First-principles data

[HSE06] InRhTiMg (F4̄3m, cubic): energy of formation = -0.51 eV/atom
[MACE-MPA-0 (machine-learned potential)] Al₄N₃P (P3m1, trigonal): volume = 12.8 Å³/atom